DFT results

## tetragonal Ca2CuAgTe2F2 (space group P-4m2, No. 115)
r2SCAN results
V/N: 19.9 A^3/atom

## monoclinic Pd-Ni-Sn compound PdNiSn (space group P21/m, No. 11)
MACE-MPA-0 (machine-learned potential) results
V/N: 15.9 A^3/atom

## Ru-Pt-Ga compound Ru2PtGa3, (010)-oriented film, about 13 Å thick ({110} on the underlying cubic axes), with Fe for the outermost Ru
rMS-RPBEl results
remark: doubtful
density of states within about 0.2 eV of the Fermi energy: 0.448 states/eV per atom

## Ta7NbC8 (space group P2/m), B substituting for C (site 4 of 4), 1 in 16
AM05 results
remark: doubtful: it includes the strain energy of another functional's geometry
ΔE_sub: -0.01 eV

## IrN2 (space group P21/c), Ru substituting for Ir, 1 in 12
PET-OMat-S (machine-learned potential) results
remark: doubtful: the cell isn't fully relaxed
ΔE_sub: -0.15 eV

## orthorhombic ordered Sr0.5Ca0.5Mg0.25Zn0.75 (space group Fmmm, No. 69)
MS-B86bl results
remark: doubtful: it includes the strain energy of another functional's geometry
heat of formation: -0.08 eV per atom

## rhombohedral InSbSe2 (space group R-3m, No. 166), (10-10) surface plane, 7.2 Å film
HSE06 results
calculated Eg^dir: 0.833 eV

## tetragonal Sc-Pt-Ni compound Sc5PtNi4 (space group P4/mmm, No. 123), (110) surface plane, 8.9 Å film
HISS results
remark: doubtful
density of states within about 0.2 eV of the Fermi energy: 0.503 states/eV per atom

## ilmenite-type MgSiO3, Zr atom occupying a Mg lattice site (ZrMg), 1 in 8
r2SCAN+D3(BJ)-ATM results
total spin moment ms of the cell: 2 Bohr magnetons
largest local magnetic moment (spin contribution): 0.936 Bohr magnetons

## tetragonal Zr-Nb-Ni compound Zr4Nb4Ni (space group I4/mmm, No. 139)
HSE06 results
heat of formation: 0.19 eV per atom

## tetragonal tin mercury sulfide (Sn2HgS3) (space group I4/mmm, No. 139), neutral vacancy on the Hg sublattice (VHg), 30-atom cell
r2SCAN results
average displacement of first-nearest-neighbor atoms away from the defect site: 0.176 Å
largest host-atom relaxation distance: 0.328 Å

## orthorhombic ordered TiPtGe0.4Si0.6 (space group Imm2, No. 44), neutral vacancy on the Ti sublattice (VTi) (site 1 of 3), 30-atom cell, from the pure elements
MACE-MPA-0 (machine-learned potential) results
formation enthalpy: 3.06 eV